DFT results

Crystal; Symmetry; System; Method; Result
Ti2Nb2Si3Pd; Pmmm, orthorhombic; -; PET-OMAD-S (machine-learned potential); formation enthalpy -0.57 eV/atom
SnSSe; -; two-dimensional structure, two layers, parallel, Se over Se; PBE+D3(BJ); "a 3.744 Å; avg. NN distance r_NN 2.639 Å; thickness between the outermost atoms 8.992 Å; interlayer separation d (center to center) 5.917 Å"
InGaAl2As3Sb; P1; 1 + 1 superlattice; DFT-PBE; hole effective mass m_h* harmonically averaged over directions 0.134 m_0
In2Al2AsSb3; Pmm2, orthorhombic; -; DFT-PBE; "a 4.451 Å; cell length b 8.950 Å; cell parameter along the c axis 6.297 Å; calculated density 4.792 g/cm^3; avg. NN distance r_NN 2.663 Å; mean interatomic distance between aluminum and its 4 nearest neighbouring atoms 2.668 Å"